r2SCAN ΔSCF on r2SCAN+rVV10 geometries gives a Cl atom (in C3H7ClSi; bonded to Si; accepting an H bond from O) of the adsorbed product of the step O-H* + O-Si(nPr)Cl2* → (O)2Si(nPr)Cl* + HCl (earlier: Si(nPr)Cl3 binds at O-H and loses Cl as HCl) on OH-terminated amorphous SiO2 (4.1 OH nm⁻²) (adsorbed at a surface density of 0.69 × 10¹⁴ per cm²) (remark: not checked against measurements; one small patch, and a learned potential made the glass; the surface is metastable, as it has a lower form; the product may have lower forms) a core-level Cl 2p3/2 binding-energy shift (relative to Cl bonded to Si in gaseous Si(nPr)Cl3) of -0.15 eV, an initial-state part of the Cl 2p3/2 shift (relative to Cl bonded to Si in gaseous Si(nPr)Cl3) of 0.39 eV and a final-state (screening) part of the Cl 2p3/2 shift (relative to Cl bonded to Si in gaseous Si(nPr)Cl3) of -0.54 eV.